Simulation summary

At the r²SCAN+U level, BiMn2OsO8 in Cmmm shows a Bi 6s orbital occupancy per atom of 1.3, a centroid of the occupied Bi 6s PDOS (EF = 0) of -9.56 eV, a Bi 6p orbital occupancy per atom of 1.1, a centroid of the occupied Bi 6p PDOS (EF = 0) of -5.72 eV, a Mn 3d orbital occupancy per atom of 4.9 and a centroid of the occupied Mn 3d PDOS (EF = 0) of -4.25 eV.
At the r²SCAN+rVV10 level, Cs3SiS3 in C2/m shows a formation energy of -1.37 eV atom⁻¹.
At the DFT (r2SCAN) level, Cu2ZnInSe4 in I-42m shows a calculated Eg of 0.00 eV.
According to r²SCAN+SOC, TlScSe2 in P63/mmc has a SOC-corrected r2SCAN band gap of 0.67 eV.